{"compound": "Sc3Ni6Si2", "space_group": "Im-3m", "method": "DFT (PBEsol)", "net magnetic moment μ [μB/atom]": 0.00}
{"compound": "Ca3 O7 Ru2", "space_group": "Cmc21, #36", "method": "DFT (r2SCAN)", "remark": "the magnetic order is undecided", "net magnetic moment μ [μB/atom]": 0.33}
{"compound": "CoZr2N2Se2", "space_group": "R-3m", "method": "DFT (r2SCAN)", "remark": "the magnetic order is undecided", "net magnetic moment μ [μB/atom]": 0.00}
{"compound": "Mg1 O3 Zn2", "space_group": "P63mc, #186", "method": "DFT (r2SCAN)", "net magnetic moment μ [μB/atom]": 0.00}
{"compound": "CsSrRu4As4", "space_group": "Cmmm", "method": "DFT (r2SCAN)", "net magnetic moment μ [μB/atom]": 0.00}
{"compound": "LiSc2Ti2N5", "space_group": "C2", "method": "hybrid DFT (HSE06)", "net magnetic moment μ [μB/atom]": 0.00}
{"compound": "Hf22 N16 O24 Sn1 U1", "space_group": "P1, #1", "method": "r²SCANh", "remark": "the magnetic order is undecided", "net magnetic moment μ [μB/atom]": 0.03}
{"compound": "Mg3 O16 Te2 Zn7", "space_group": "C2221, #20", "method": "DFT (r2SCAN)", "net magnetic moment μ [μB/atom]": 0.00}
{"compound": "B2 Ir2 Lu1", "space_group": "I4/mmm, #139", "method": "DFT (PBEsol)", "net magnetic moment μ [μB/atom]": 0.00}
{"compound": "Cu3 Mg2 Rh1", "space_group": "P63/mmc, #194", "method": "DFT (r2SCAN)", "net magnetic moment μ [μB/atom]": 0.00}
{"compound": "Au1 Li2 Pd1", "space_group": "Fm-3m, #225", "method": "DFT (r2SCAN)", "net magnetic moment μ [μB/atom]": 0.00}
{"compound": "NaBiS2", "space_group": "P41212", "method": "DFT (r2SCAN)", "net magnetic moment μ [μB/atom]": 0.00}
{"compound": "W3FeB3", "space_group": "Cmcm", "method": "DFT (r2SCAN)", "net magnetic moment μ [μB/atom]": 0.23}
{"compound": "Ta8CuAu3", "space_group": "P4/mmm", "method": "DFT (r2SCAN)", "net magnetic moment μ [μB/atom]": 0.00}
{"compound": "N2 Sc1 Zr1", "space_group": "Cmmm, #65", "method": "DFT (PBEsol)", "net magnetic moment μ [μB/atom]": 0.00}
{"compound": "Tc3RuO", "space_group": "P-3m1", "method": "DFT (r2SCAN)", "net magnetic moment μ [μB/atom]": 0.00}
{"compound": "As4 C6 Zr9", "space_group": "P-3m1, #164", "method": "DFT (r2SCAN)", "net magnetic moment μ [μB/atom]": 0.00}
{"compound": "Ca2PbZrSi2O10", "space_group": "P-1", "method": "DFT (r2SCAN)", "net magnetic moment μ [μB/atom]": 0.00}
{"compound": "Zn16Sn8O31Se", "space_group": "Cm", "method": "r²SCANh", "net magnetic moment μ [μB/atom]": 0.00}
{"compound": "B3 Lu2 Tl1", "space_group": "P-3m1, #164", "method": "r²SCAN+rVV10", "net magnetic moment μ [μB/atom]": 0.00}
{"compound": "Ca1 O5 Si1 Ti1", "space_group": "C2/c, #15", "method": "hybrid DFT (HSE06)", "net magnetic moment μ [μB/atom]": 0.00}
{"compound": "As2 Au2 Cs1 La1", "space_group": "P63/mmc, #194", "method": "DFT (r2SCAN)", "net magnetic moment μ [μB/atom]": 0.00}
{"compound": "In1 Pb1 Pd1 Pt1", "space_group": "Cmcm, #63", "method": "DFT (PBEsol)", "net magnetic moment μ [μB/atom]": 0.00}
{"compound": "Cu31 O48 Tl1", "space_group": "R3, #146", "method": "r²SCAN+U", "net magnetic moment μ [μB/atom]": 0.03}